Computed values

compound; system; functional; remark; result
fluorinated wurtzite ZnO(10-10), with 11.9 F per nm²; "surface Zn atom (bonded to 2 O and F, and to F of the adsorbate; 2.6 Å below the adsorbate-free surface's top heavy atom) beside intact adsorbed MoF6, coverage 0.75 per nm²"; r2SCAN ΔSCF on r2SCAN+rVV10 geometries; "its lab check passed, but had no case like this; the surface is metastable, as it has a lower form; partly dissociated, with a bond stretched by over 18%; at best metastable, as a reacted form is lower; a bond of the surface opens"; "core-level Zn 2p3/2 binding-energy shift (relative to the substrate's own line) 0.93 eV; initial-state part of the Zn 2p3/2 shift (relative to the substrate's own line) 0.48 eV; final-state (screening) part of the Zn 2p3/2 shift (relative to the substrate's own line) 0.45 eV"
GaN(0001), with three F for every four top Ga atoms, after replacing 1.0 N per nm² by 3 F each; removal of one surface atom as GaF3(g), 1.05 nm² cell; r2SCAN+rVV10; "not checked against measurements; a rebuilt layer, which a real surface needn't reach; an upper bound; the polar slab has an unscreened field"; removal energy (at the easiest site found, with any ligands taken from the surface) 5.25 eV
Pd_Cu in CuAl2(001) (θ phase, Al-terminated, site depth 1.0 Å); -; rev-vdW-DF2; -; "height of Pd above the clean surface's top atoms -0.85 Å; displacement of Pd from the lattice site 0.13 Å; distance from Pd to the nearest Al 2.53 Å; distance from Pd to the nearest Cu 2.61 Å; Bader charge of Pd -2.75 e; largest displacement of a host atom 0.14 Å"
aluminium nitride (AlN); Re_{Al}, net spin 1 μB at charge +3 and 2 μB at charge +2; HISS; such values missed their lab check; "vertical emission energy if radiative (electron capture at charge +3) 4.94 eV; vertical photoionization energy (hole release from charge +3) 1.67 eV"